Computed values

A C atom (in C2H5; bonded to 2 H and C, and to 2 Ru of the surface) of reacted RuCpEt(CO)2 (split into C7H5O2Ru (on Ru) and C2H5 (on Ru)) on Ru(0001)-p(2×2)-O (θ = 1/4, hcp sites) (coverage = 0.99/nm2) was studied in PBEsol ΔSCF on r2SCAN+rVV10 geometries (remark: its lab check passed, but had no case like this; other products may be lower), where its Fermi-referenced C 1s XPS binding energy calibrated to a single measured peak equals 283.85 eV.